Calculated properties

Compound, Symmetry, Functional, Remark, Result
orthorhombic lead zirconate (001)/monoclinic lithium orthotantalate (001), -, r2SCAN+rVV10 with HSE06 band edges, -, valence band discontinuity ΔEv (positive if higher in PbZrO3) 1.01 eV; conduction band discontinuity ΔEc (positive if higher in PbZrO3) -1.61 eV
Im-3m K(110) on Fm-3m Be2C(111), -, r2SCAN+rVV10, this method failed a lab check: work of separation, interfacial work of separation 0.226 J/m2
cubic hafnium nitride (100)/cubic YNi2(100), -, r2SCAN+rVV10, -, interfacial work of separation 2.60 J/m2; shortest nearest-neighbor distance across the interface 1.90 angstrom; V_CPD -1.74 eV
"hexagonal zinc oxide (11-20)/cubic zinc sulfide (110), lattice match 2", -, r2SCAN+rVV10, -, interfacial work of separation 0.638 J/m2; shortest nearest-neighbor distance across the interface 1.97 angstrom; interfacial dipole -0.515 eV
LuAl, Pm-3m, "r2SCAN, harmonic", -, "lowest zone-centre optical mode frequency calculated with r2SCAN (negative if imaginary) 243 cm-1; maximum Γ-point phonon frequency ω_max (r²SCAN, no non-analytic term correction) 243 cm-1; r2SCAN frequency of the softest cell-doubling mode (imaginary shown as negative) 38 cm-1; wavenumber of the largest imaginary mode at the r²SCAN level (written as negative, 0 if absent) 0 cm-1; phonon cutoff frequency from r2SCAN 272 cm-1; average phonon frequency (r2SCAN) 165 cm-1"
"rhombohedral PdCoO2(0001)/hexagonal cadmium(0001), lattice match 2", -, r2SCAN+rVV10, -, interfacial work of separation 3.29 J/m2; shortest nearest-neighbor distance across the interface 2.57 angstrom; V_CPD 0.612 eV
cubic sodium chloride (100)/monoclinic PbTi3O7(001), -, r2SCAN+rVV10, -, interfacial work of separation 0.381 J/m2; shortest nearest-neighbor distance across the interface 2.40 angstrom; interfacial dipole -0.627 eV
Ta3C2, R-3m, r2SCAN meta-GGA, -, formation energy from the elements -0.71 eV/atom